{"formula": "gaseous ZrF4(CO)", "case": "name: carbonyltetrafluorozirconium", "xc": "ωB97X-D3(BJ)", "largest F-Zr-F angle [degrees]": 115}